Simulation summary

compound  symmetry  case  functional  net magnetic moment [μB per atom]
Sn2Li2CeLa  P-6m2, No. 187  on the lattice of LaCeCu2Sn2  r2SCAN meta-GGA  0.17
CoVAsO6  Cc  -  r2SCAN+rVV10  0.33
Co3Mo  Pm-3m, No. 221  -  r2SCAN meta-GGA  0.29
Mg2Co3O5  Imm2  -  r2SCAN meta-GGA  0.90